Computed values

ordered Cd0.5Zn0.5Te (P3m1, No. 156) by PBEsol+D3+SOC -> calculated VBM–CBM gap 0.30 eV
Nb5CN4 (R-3m, No. 166), under 6 GPa by DFT-r2SCAN -> volume change -1.837 %
NiCuAl2 (P4/mmm, No. 123), +1% [001] uniaxial strain by DFT-PBE -> D(E) averaged from about 0.2 eV below to about 0.2 eV above E_F 0.228 states/eV per atom, average band velocity magnitude at E_F 9.162 10⁵ m/s, strain energy 0.061 meV atom⁻¹
Pb3SnRu2O9 (P4/mmm, No. 123), biaxial ε_∥ = +4.5%, (001) plane by DFT-PBEsol -> D(E) averaged from about 0.4 eV below to about 0.4 eV above E_F 0.526 states/eV per atom, strain energy 48.08 meV atom⁻¹, average of the two in-plane principal stresses (tension taken as positive) 8.039 GPa
Ga5AlN6 (Cm, No. 8) by PBE+D3 -> orientationally averaged effective hole mass (harmonic average) 0.447 m0
ordered MoSe1.5Te0.5 (P3m1, No. 156), biaxial ε_∥ = -1.2%, (0001) plane by DFT (LDA) -> average electron effective mass 0.56 m0
GeSc2Te4 (I-4m2), +0.8% biaxial strain in the (001) plane by DFT-PBEsol (remark: doubtful: the gap is so narrow that the bands may be crossed or inverted) -> calculated E_g^dir 0.114 eV
ordered AlP0.5As0.5 (R3m, No. 160) by PET-OMAD-S (machine-learned potential) -> volume per atom 21.6 Å³/atom
SnGe2Te3 (P-3m1, No. 164) by DFT-PBE -> cell parameter a 4.329 Å, cell parameter along the c axis 10.64 Å, calculated density 6.219 g/cc, average nearest-neighbor distance ⟨d_NN⟩ 3.040 Å
monoclinic AlGaO3 by MACE-MPA-0+D3(BJ) (machine-learned potential) -> formation energy per atom -2.67 eV/atom
MgMn2Se3 (Cmcm, No. 63) by DFT-PBE -> largest Se–ligand distance in the first coordination shell 2.755 Å
BiOBr (Pnma), +1.5% biaxial strain in the (001) plane by HSEsol -> calculated VBM–CBM gap 3.60 eV; vs experiment: unstrained BiOBr (P4/nmm): optical gap = 2.7 eV (indirect, from absorption edge)